DFT results

Si vacancy-4H complex in the near-interface region of SiO2 on strained Si0.75Ge0.25(001) matched to Si, 3.5 Å into the Si0.75Ge0.25 from interface 1 by HSE06 hybrid DFT (remark: one site in one model; a nearby site is lower; a lower state of another sort isn't counted; includes a wider rearrangement of the stack; not checked against measurements) -> binding energy (positive if bound) relative to 4 free H atoms (charge 0 before and after) 11.93 eV, binding energy (positive if bound) relative to 4 free H atoms (Fermi level at the VBM of Si0.75Ge0.25) 11.93 eV, binding energy (positive if bound) relative to 4 free H atoms (Fermi level at mid-gap of Si0.75Ge0.25) 11.90 eV